DFT results

According to r²SCAN+rVV10, a polar o-phase (Pca21) Hf0.5Zr0.5O2 (101) film with 8 layers of metal ions and vacuum on both sides (spontaneous polarization along c, Hf/Zr/Hf/Zr plane sequence, top and bottom surfaces each with 2 H2O added per 37 Å²) (remark: not checked against measurements; it may have no barrier to the lower form; only metastable) has a change from the bulk in the spacing between cation layers 7 and 8 (counted from the polarization's positive face) of 1.5 %.
According to r²SCAN+rVV10, a polar o-phase (Pca21) ZrO2 (011) film with 8 layers of metal ions and vacuum on both sides (polar axis ∥ c, surface O-to-F exchange (2 F per O) at a coverage of 3 exchanged O per 38 Å² on each face) (remark: not checked against measurements) has a change from the bulk in the spacing between cation layers 7 and 8 (counted from the polarization's positive face) of 8.4 %.